We ran r2SCAN ΔSCF on r2SCAN+rVV10 geometries on a Si atom (in C8H20N2Si; bonded to 2 N, and to 2 Ru of the surface) of reacted SiH2(NEt2)2 (split into C8H20N2Si (on Ru) and 2 × H (on Ru)) on clean (0001) surface of ruthenium (adsorption density 0.63 nm⁻²) (remark: not checked against measurements; other products may be lower) and found that its core-level Si 2p3/2 binding-energy shift (relative to Si bonded to 2 H and 2 N in gaseous SiH2(NEt2)2, after adding the adsorbate-free surface's work function) is -0.81 eV, its initial-state part of the Si 2p3/2 shift (relative to Si bonded to 2 H and 2 N in gaseous SiH2(NEt2)2, after adding the adsorbate-free surface's work function) is 2.06 eV and its final-state (screening) part of the Si 2p3/2 shift (relative to Si bonded to 2 H and 2 N in gaseous SiH2(NEt2)2, after adding the adsorbate-free surface's work function) is -2.87 eV. When a Si atom (in H4NSi2; bonded to H and N, and to 2 N of the surface) of reacted trisilylamine (split into SiH2 (on N and Ta), 3 × H (on Ta) and H4NSi2 (on N and Ta)) on bare cubic TaN(100), distorted (coverage 0.65 per nm²) is calculated with r2SCAN ΔSCF on r2SCAN+rVV10 geometries (remark: not checked against measurements; the thin slab distorts; the surface is metastable, as it has a lower form; the slab is probably too thin, so it may be 0.4 eV off; other products may be lower), the shift in Si 2p3/2 binding energy from that of Si bonded to 3 H and N in SiH$_3$(NSi$_2$H$_6$) vapor, after adding the surface's pre-adsorption work function is -2.53 eV, the initial-state part of the Si 2p3/2 shift (relative to Si bonded to 3 H and N in gaseous SiH3(NSi2H6), after adding the adsorbate-free surface's work function) is -0.04 eV and the final-state (screening) part of the Si 2p3/2 shift (relative to Si bonded to 3 H and N in gaseous SiH3(NSi2H6), after adding the adsorbate-free surface's work function) is -2.49 eV. We ran HSE06 ΔSCF on r2SCAN+rVV10 geometries on a Si atom (in Cl2Si; bonded to 2 Cl, and to O and Al of the surface) of reacted SiCl2 (turned into Cl2HOSi (with OH from the slab, on Al)) on amorphous Al2O3 with 7.2 OH per nm² (coverage 0.90 per nm²) (remark: not checked against measurements; one small patch, and a learned potential made the glass; the surface is metastable, as it has a lower form; other products may be lower) and found that its Si 2p3/2 binding energy shift relative to Si bonded to 2 Cl in gas-phase SiCl$_2$ is -2.67 eV. We ran r2SCAN ΔSCF on r2SCAN+rVV10 geometries on a Si atom (in C3H9Si; bonded to 3 C, and to Si of the surface) of the adsorbed product of the step Si-H* + SiMe3(NMe2) → Si-SiMe3* + HNMe2 on Si(100)-(2×1) with the dangling bond of every dimer atom saturated by one H (adsorption density 0.85 nm⁻²) (remark: not checked against measurements; the product may have lower forms) and found that its Si 2p3/2 binding energy minus that of Si coordinated by one N and 3 C in gas-phase N-(trimethylsilyl)dimethylamine is -1.36 eV, its initial-state part of the Si 2p3/2 shift (relative to Si bonded to N and 3 C in gaseous SiMe3(NMe2)) is 0.60 eV and its final-state (screening) part of the Si 2p3/2 shift (relative to Si bonded to N and 3 C in gaseous SiMe3(NMe2)) is -1.96 eV.